{"formula": "HgTaS2", "sg": "Pmc2_1, orthorhombic", "case": "wavelength: 1200, thickness: 10", "xc": "r2SCAN+rVV10", "polarization-dependent reflectance difference (1200 nm) [points]": 46}